W native oxide, modeled as a-WO3 with 4.1 OH/nm², reaction C4H9S* + H2O → BuSH + OH* at a full inhibitor layer of butanethiol (bound by BuSH + OH* → C4H9S* + H2O; 4.1 per nm²), simulation cell cross-section 1.46 nm²; optB88-vdW//r²SCAN+rVV10 (remark: r2SCAN+rVV10 missed its lab check on layers' densities and losses; one patch of a glass that a learned potential made); reaction energy (from the separated reactants to the adsorbed products) -0.62 eV; reaction energy (from the separated reactants to the separated products) 0.16 eV; desorption energy of the gaseous product 0.78 eV